Formula & Symmetry & System & Functional & Remark & Result \\
\hline
bare W(110) surface & - & C atom (in C6H14N; bonded to H, N and 2 C; one of 2 alike) of the adsorbed product of the step SiH3(NiPr2) → SiH3* + NiPr2*, adsorbed at an areal density of 0.88/nm² & r2SCAN on r2SCAN+rVV10 geometries & the product may have lower forms & Bader charge on C in the ground state 0.35 e; final-state Bader charge of C, including the core-hole charge -0.72 e; increase in the adsorbate's Bader electron population with the core hole (an overestimate of the charge transfer) 0.55 \\
amorphous ternary oxide containing indium and zinc in a mole ratio of 1 to 5 & - & O atom (bonded to 1 In and 3 Zn at 1.98 to 2.13 Å) (the higher in coupling of 2 such), undefected host, quenched structure no. 6 & HSE06 on r2SCAN geometries & such values missed their lab check; a learned potential made the glass & ¹⁷O C_Q 3.38 MHz \\
(101) face of α-cristobalite (SiO$_{2}$) bearing 4.9 single silanols (≡Si–OH) per square nanometre & - & reaction O-H* + O-AlMe(OiPr)* → (O)2Al(OiPr)* + CH4 (later ligand exchange; following O-H* + AlMe2(OiPr) → O-AlMe(OiPr)* + CH4; the grafted Al is bonded to one O and one OH of the surface), cell area 1.63 nm² & rev-vdW-DF2//r2SCAN+rVV10 & not checked against measurements & reaction energy ΔE with the products at infinite separation -0.51 eV; reaction energy to the adsorbed products, before desorption -0.66 eV; energy cost of releasing the product molecule from the surface into the gas phase 0.14 eV \\
single W adatom on the Cu_0.75Ir_0.25 top layer of Cu(100) & - & - & r2SCAN+rVV10 & a lower site may have been missed; the adatom is metastable, as it's lower once it enters or rearranges the surface; the adatom is partly embedded, or the surface buckles under it; probably depends on the cell's size; the added element's arrangement is assumed & energy change on exchange with a surface atom -1.911 eV \\
monoclinic HfO2 & P21/c & Si on Hf's site next to a vacancy of O, on the O site with 3 Hf neighbours at a mean 2.08 Å, net spin 0 μB at charge -2 and 1 μB at charge -3, in a metastable form at charge -3 & DD-r2SCAN & a lower electronic state was found; it has rearranged away from the named sites; one charge is never the lowest (negative U); the host also self-traps holes; such values missed their lab check & vertical emission energy for radiative capture of a hole by the defect in charge state -3 4.77 eV \\
4H-SiC & - & substitutional vanadium impurity at the Si site next to a substitutional Sc impurity at the Si site, 4H polytype, charge +1, spin 1/2, on the quasi-cubic site of Si and the quasi-cubic site of Si, about C1 symmetry, nucleus: C with 3 Si at 1.86 to 1.88 Å and 1 Sc at 2.17 Å, with the most spin & DD-PBE0 on HSE06 geometries & - & isotropic ¹³C hyperfine coupling constant 48.5 MHz; anisotropic ¹³C HFC A$_{aniso}$ (A∥ = A$_{iso}$ + 2A_aniso) 48.1 MHz; site spin magnetisation (Voronoi-cell integration) 0.504 electrons \\
dissociation of adsorbed CH$_{2}$CH into adsorbed C$_{2}$H$_{2}$ and H on Rh(100) & - & - & r2SCAN+rVV10//rev-vdW-DF2 & not checked against measurements & ΔE of reaction with adsorbates at infinite separation -0.66 eV \\
aqueous [Cr(HSO4)(H2O)5]²⁺ & - & octahedral, quartet, ligand bound by 1 sulfuryl O, protonated at sulfuryl O; ligand, in any protonation state: sulfate & ωB97M-V/SMD//B3LYP-D4 with no outer waters & - & Wiberg bond order between Cr and the ligand's sulfuryl O 0.43; minimum chromium–water Wiberg bond index 0.34; highest WBI among the Cr–H2O bonds 0.38 \\